DFT results

Formula; Symmetry; Case; Functional; Remark; Result; measured
SnGe11; Pmm2; -; optB88-vdW; -; mean density of states in a window of roughly ±0.4 eV centred on EF 0.054 states/eV per atom; -
Co2Pt2Cu; Imm2; (010) surface, 5.4 Å film; GAM; -; net magnetization 0.9 μ_B/atom; -
MoV6W5; C2/m; -; DFT (r2SCAN); -; mean density of states in a window of roughly ±0.4 eV centred on EF 0.877 states/eV per atom; -
CuSnZr; P63mc; -; DFT (PBEsol); -; "elastic tensor component C33 163.7 GPa; elastic tensor component C44 80.68 GPa; VRH Poisson's ratio 0.256; longitudinal wave speed cL in a polycrystal 5.046 km/s; isotropic aggregate VS 2.888 km/s; θD from elastic constants 362.8 K"; -
BaPo; Fm-3m; -; hybrid DFT (HSE06); -; "lattice constant a 7.180 Å; ρ_calc 6.215 g cm⁻³; mean nearest-neighbour distance 3.590 Å; mean Ba–neighbor distance (6 nearest neighbors) 3.590 Å"; a = 7.119 Å (NaCl type, 298 K), density = 6.3 g/cm³ (halite type)
AgGaIn2Sc4; R-3m; -; WC; doubtful: it includes the strain energy of another functional's geometry; E_form -0.5 eV per atom; -
ordered Ge0.5Si5.5C; R3m; O-on-C substitution (O_C) (site 1 of 2), on 1 of 6 sublattice sites; hybrid DFT (HSE06); doubtful: this method may have relaxed the cell to another structure than the given one; mean density of states in a window of roughly ±0.4 eV centred on EF 0.032 states/eV per atom; -
CdCl6KSb; P312; neutral native K interstitial (K_i), cell size N_atoms = 27; hybrid DFT (HSE06); doubtful: two programs disagree under PBEsol; "calculated max. energy gap near EF 2.649 eV; calculated occupied-unoccupied gap 1.657 eV; total spin magnetic moment of the cell 1 Bohr magnetons; largest single-site spin moment (m_max) 0.485 Bohr magnetons"; -
BiSbSc2; R-3m; neutral Bi-on-Sb antisite defect (Bi_Sb), cell size N_atoms = 28; DFT (r2SCAN); -; "average outward displacement of the defect's nearest neighbors 0.039 Å; greatest distance moved by any host atom 0.040 Å"; -
GeTiZr(001); I4/mmm; 22.3 Å slab; DFT (r2SCAN); -; specific surface energy 1.7 J m-2; -
CrIrNi; P21/m; (010) surface, 8.3 Å film; vdW-DF-cx; -; work function 5.0 eV; -
HNSr(100); Cmcm; 12.9 Å slab; hybrid DFT (HSE06); -; specific surface energy 0.4 J m-2; -
Cd2S3TeZn2; Pm; Cu-on-Zn substitution (Cu_Zn) (next to 3 S and 1 Te), on 1 of 8 sublattice sites; DFT (PBEsol); -; substitution energy E_sub 1.4 eV; -
MoNi2Ti3(110); P4/mmm; 8.7 Å slab; hybrid DFT (HSE06); -; mean density of states in a window of roughly ±0.2 eV centred on EF 0.760 states/eV per atom; -
InY2Zn; Fm-3m; neutral H at an interstitial site (H_i), cell size N_atoms = 32; DFT (r2SCAN); -; mean density of states in a window of roughly ±0.4 eV centred on EF 0.568 states/eV per atom; -
S3SeSnTi; Pm; 2D sheet, number of layers: 2; DFT (LDA); doubtful; ionization potential 6.2 eV; -
ordered Mg0.375Zn0.625S; P3m1; neutral native S interstitial (S_i), cell size N_atoms = 48; DFT (r2SCAN); -; greatest distance moved by any host atom 1.231 Å; -
Au2SbSr2; P4/mbm; -; PET-MAD-S 1.6 (machine-learned potential); -; "G_Hill 15.64 GPa; Young's modulus (Voigt–Reuss–Hill average) 42.19 GPa; elastic tensor component C11 62.35 GPa; elastic tensor component C12 40.34 GPa; elastic tensor component C13 39.42 GPa; elastic tensor component C33 55.61 GPa"; -
Li2EuGeS4; I-42m; Pb substituting for Li, 1 in 8; DFT (r2SCAN); -; "total spin magnetic moment of the cell 29 Bohr magnetons; largest single-site spin moment (m_max) 6.931 Bohr magnetons"; -
Co2Ni3Pt2(11-20); R3m; 6.5 Å slab; DFT (PBEsol); -; "mean density of states in a window of roughly ±0.2 eV centred on EF 1.238 states/eV per atom; spin polarization near EF -62.78 %; largest single-site spin moment (m_max) 2.007 Bohr magnetons"; -
Y2AgSe; Cmcm; (001) surface, 4.1 Å film; DFT (PBEsol); -; mean density of states in a window of roughly ±0.2 eV centred on EF 0.849 states/eV per atom; -
InAl5P2As4; P3m1; neutral In vacancy, 48-atom cell; vdW-DF2; -; "total spin magnetic moment of the cell 1.069 Bohr magnetons; largest single-site spin moment (m_max) 0.543 Bohr magnetons"; -
FeH6MgRb2; P-3m1; -; hybrid DFT (HSE06); -; atomic volume 15 Å³ per atom; -
antifluorite magnesium germanide(111); -; 3.7 Å slab; PBEsol+D3(BJ); -; ionization potential 3.6 eV; -
L12 FePd3; -; -; GAM; -; atomic volume 15 Å³ per atom; -
Sb4SiTe7; P-3m1; In-on-Si substitution (In_Si), on 1 of 4 sublattice sites; DFT (r2SCAN); -; calculated occupied-unoccupied gap 0.000 eV; -
As3GaIn2(100); Cmc21; 12.3 Å slab; r2SCAN+D3(BJ); -; electron affinity χ 4.0 eV; -
Y10Ga3Sb3; P-62m; -; DFT (PBEsol); -; mean density of states in a window of roughly ±0.4 eV centred on EF 0.818 states/eV per atom; -
CoIrScSn(110); F-43m; 4.4 Å slab; r2SCAN+rVV10; -; calculated energy gap 0.0 eV; -
Pt2S3Se5Ti2; Pm; P-on-S substitution (P_S) (site 3 of 3), on 1 of 6 sublattice sites; r2SCAN+D3(BJ); -; "lattice constant a 6.204 Å; lattice constant b 3.582 Å; cell length c 11.02 Å; average distance from the dopant site to its 3 nearest neighbors 2.363 Å; volume change per atom -2.083 %"; -
Mo3O8Pb; Immm; -; SCAN+rVV10; -; net magnetization 0.3 μ_B/atom; -
V7Ni; Im-3m; -; DFT (r2SCAN); -; lattice constant a 5.890 Å; -